gaseous [TaCl5]2, name: tantalum pentachloride dimer by G0W0@ωB97X-D3(BJ)//ωB97X-D3(BJ) (remark: not checked against measurements) -> negative of the energy of occupied level 1 relative to vacuum, counted from the highest, degenerate levels grouped 11.3 eV, negative of the energy of occupied level 2 relative to vacuum, counted from the highest, degenerate levels grouped 11.7 eV, negative of the energy of occupied level 3 relative to vacuum, counted from the highest, degenerate levels grouped 12.1 eV, negative of the energy of occupied level 4 relative to vacuum, counted from the highest, degenerate levels grouped 12.4 eV, negative of the energy of occupied level 5 relative to vacuum, counted from the highest, degenerate levels grouped 12.7 eV, negative of the energy of occupied level 6 relative to vacuum, counted from the highest, degenerate levels grouped 13.5 eV
gaseous W(NH2)2, name: diamidotungsten by G0W0@ωB97X-D3(BJ)//ωB97X-D3(BJ) (remark: not checked against measurements; a ground state's spin is unsure) -> negative of the energy of occupied level 1 relative to vacuum, counted from the highest, degenerate levels grouped 7.3 eV, negative of the energy of occupied level 2 relative to vacuum, counted from the highest, degenerate levels grouped 7.4 eV, negative of the energy of occupied level 3 relative to vacuum, counted from the highest, degenerate levels grouped 7.8 eV, negative of the energy of occupied level 4 relative to vacuum, counted from the highest, degenerate levels grouped 8.2 eV, negative of the energy of occupied level 5 relative to vacuum, counted from the highest, degenerate levels grouped 9.6 eV, negative of the energy of occupied level 6 relative to vacuum, counted from the highest, degenerate levels grouped 9.9 eV